Computed values

When *CH2CNHCH → *CH2CNHC + *H over Co(0001) is calculated with r²SCAN+rVV10//rev-vdW-DF2 (remark: not checked against measurements), the ΔE_rxn (species adsorbed separately) is 0.18 eV.
We ran r²SCAN+rVV10 on the reaction [C2H3O2]* + HfI4 → I* + [C2H3O2]HfI3* at a full inhibitor layer of acetic acid (bound by AcOH → C2H3O2* + ½ H2; 7.6 per nm²) on bare Ru(0001) surface (1.57 nm² of surface per supercell) (remark: not checked against measurements; a chelated product may be lower; a product has no bond to the surface, and might desorb) and found that its E(adsorbed products) − E(separated reactants) is -1.41 eV.
When the splitting of adsorbed Ta(NH3)Br5 into adsorbed Ta(NH2)Br5 and one hydrogen adatom on the nitrogen-terminated (10-11) plane of epsilon-phase TaN is calculated with RPBE//rev-vdW-DF2 (remark: this method puts whole depositions too far uphill), the ΔE_rxn (species adsorbed separately) is -1.24 eV.
We ran r²SCAN+rVV10//rev-vdW-DF2 on the reaction Ti(N(CH3)2)2(NH2)Cl* → Ti(N(CH3)2)2(HCl)(NH)* on N/Ti-terminated TiN(100) (remark: this method puts whole depositions too far uphill) and found that its ΔE_rxn (species adsorbed separately) is 2.73 eV.
When the reaction ZrBr3* → ZrBr2* + Br* on Si-terminated ZrSi2(021) (axes c < a < b) is calculated with rev-vdW-DF2 (remark: this method puts whole depositions too far uphill), the ΔE_rxn (species adsorbed separately) is -0.07 eV.
When the reaction AlMe2(OiPr) → AlC4H10O* + CH3* (AlMe2(OiPr) = isopropoxodimethylaluminium) at a full inhibitor layer of aniline (bound by aniline → C6H6N* + ½ H2; 2.0 per nm²) on bare W(110) surface (1.48 nm² of surface per supercell) is calculated with rev-vdW-DF2//r²SCAN+rVV10 (remark: not checked against measurements), the E(adsorbed products) − E(separated reactants) is -1.54 eV.
We ran rev-vdW-DF2 on the reaction TiCpCl3* → TiCpCl2* + Cl* on Si-terminated C49-TiSi2(021) (axes a < c < b) (remark: this method puts whole depositions too far uphill; the surface itself rearranges) and found that its ΔE_rxn (species adsorbed separately) is -1.94 eV.
We ran r²SCAN+rVV10 on the reaction F* + MoOCl4 → Cl* + MoOFCl3 on Al2O3 (amorphous, 7.2 surface F per nm²) (1.11 nm² of surface per supercell) (remark: not checked against measurements; one patch of a glass that a learned potential made; the slab has a lower form) and found that its E(adsorbed products) − E(separated reactants) is -0.44 eV, its overall reaction energy, separated reactants to separated products is 0.09 eV and its energy of desorption of the volatile product is 0.54 eV.
We ran HSE06-D3(BJ)//r²SCAN+rVV10 on the reaction O-AlEt2* + H → O-AlEt(CH2CH2)* + H2 (hydrogen abstraction by a radical; following O-H* + AlEt3 → O-AlEt2* + C2H6; the grafted Al is bonded to one O and one OH of the surface) on α-cristobalite SiO2(101) with 4.9 single silanols per nm² (1.63 nm² cell) (remark: not checked against measurements) and found that its overall reaction energy ΔE (isolated reactants → isolated products) is -0.21 eV, its energy change on going from infinitely separated reactants to surface-bound products, before any desorb is -0.26 eV and its ΔE_des (gaseous product) is 0.05 eV.
We ran rev-vdW-DF2 on *CHCO → *CHC + *O over Pt(111) (remark: not checked against measurements) and found that its ΔE_rxn (species adsorbed separately) is 1.59 eV.
We ran r²SCAN+rVV10 on the reaction Mo(NtBu)2(NMe2)2 → Mo(NtBu)2(NMe2)* + NMe2* (Mo(NtBu)2(NMe2)2 = bis(tert-butylimido)bis(dimethylamido)molybdenum) at a full inhibitor layer of bis(dimethylamino)dimethylsilane (bound by SiMe2(NMe2)2 → SiC6H17N2* + ½ H2; 2.0 per nm²) on bare Mo(110) surface (1.54 nm² of surface per supercell) (remark: not checked against measurements; a product has no bond to the surface, and might desorb; the inhibitors move aside, over an unknown barrier) and found that its E(adsorbed products) − E(separated reactants) is -0.19 eV.
We ran r²SCAN+rVV10 on the reaction Si (adatom) + Sb (top layer) → Si (top layer) + Sb (adatom) (an adatom's exchange into the top layer) on clean Si(001)-2×1 terminated by a monolayer of Sb (slab model with a 2.36 nm² lateral cell) (remark: not checked against measurements) and found that its energy change of the reaction is -0.34 eV and its reaction energy to the product at the most stable site found is -0.54 eV.